compound & space group & theory & result & measured \\
\hline
RbSrSi2NH6F22 & P1 & r2SCAN meta-GGA & ρ_calc 2.61 g/cm^3; formation energy with respect to competing phases 14 meV/atom; energy of cohesion 3.84 eV per atom & - \\
AgReO4 & F-43m & r2SCAN meta-GGA & ρ_calc 3.00 g/cm^3; formation energy with respect to competing phases 86 meV/atom; energy of cohesion 4.96 eV per atom & AgReO4 (I41/a): density 6.933 g/cm³ \\
AgSi3As5 & C2221 & r²SCAN+rVV10 & ρ_calc 4.79 g/cm^3; formation energy with respect to competing phases 142 meV/atom; energy of cohesion 3.61 eV per atom & - \\
TiCoB4 & Cmmm & r2SCAN meta-GGA & ρ_calc 5.17 g/cm^3; formation energy with respect to competing phases 127 meV/atom; energy of cohesion 6.22 eV per atom; density of states at the Fermi energy 0.44 per eV per atom & - \\
2H-YCuO2 & - & r²SCAN+U & ρ_calc 4.99 g/cm^3 & - \\
MnCo4Al3 & Im-3m & r2SCAN meta-GGA & ρ_calc 6.82 g/cm^3; formation energy with respect to competing phases 26 meV/atom; energy of cohesion 4.54 eV per atom; density of states at the Fermi energy 0.44 per eV per atom & - \\
Li4O3 & R-3m & r2SCAN meta-GGA & ρ_calc 1.82 g/cm^3; formation energy with respect to competing phases 189 meV/atom; energy of cohesion 3.65 eV per atom & - \\
Bi2Al4O8(O2) & Pbam & r²SCAN+rVV10 & ρ_calc 6.33 g/cm^3; formation energy with respect to competing phases 67 meV/atom; energy of cohesion 5.52 eV per atom & - \\